formula  symmetry  case  theory  result
Au<sub>3</sub>InGaSb  -  (100) slab, around 8 Å in thickness, indices relative to the ordered structure's axes, outermost In exchanged for Cd  SG4  calculated band gap 0.00 eV
CeC<sub>3</sub>O<sub>6</sub>H<sub>3</sub>  R3m  neutral H vacancy (V<sub>H</sub>), supercell size: 26 atoms  OFR2  density of states within about 0.4 eV of the Fermi level 0.296 states/eV per atom; spin polarisation near the Fermi level 75.36 %; net spin moment of the cell 2.999 μB; largest spin moment on one atom 0.936 μB
CoMgIn<sub>3</sub>  Pm-3m  -  mBEEF  formation energy 0.07 eV/atom
BaGd2PdO5  P4/mbm  (101) surface, 8.7 Å film  HSE03  calculated band gap 2.04 eV
Li<sub>2</sub>CaBr<sub>4</sub> (110) surface  C2/m  slab thickness = 16.2 Å  LDA  ionization energy 7.17 eV
La<sub>3</sub>W<sub>2</sub>N<sub>6</sub> (101) surface  I4/mmm  slab thickness = 3.9 Å  r2SCAN  work function 2.18 eV
YZrHCl (11-20) surface  R3m  slab thickness = 7.0 Å  PBEsol  distance between the film's outermost nuclei 5.715 Å; shortest distance between two atoms 2.002 Å
CsRbCd2P2  P-3m1  -  PET-MAD-S 1.6 (machine-learned potential)  bulk modulus 32 GPa